## brannerite-type MgV2O6 [C2/m]
GW (G₀W₀@r²SCAN) results
theoretical VBM–CBM gap: 4.5 eV